Calculated properties

Hf1 Mg2 O4 in Fd-3m, no. 227 by PBEsol => average volume per atom 11.3 Å3/atom
Ru1 Si2 in I4/mcm, no. 140 by r2SCAN+rVV10 => average volume per atom 13.9 Å3/atom